GeSb<sub>2</sub>Te<sub>4</sub>, neutral Te-site vacancy (V<sub>Te</sub>) (next to 6 Sb) in a sheet, 28-atom cell
functional: BLYP
remark: doubtful
vacuum work function: 4.0 eV

GaSb (No. 119), (100) surface, 13.9 Å film
functional: DFT (r2SCAN)
vacuum work function: 4.3 eV
experimental value: GaSb (F-43m): work function = 4 eV (single crystal, (100) face, p-type)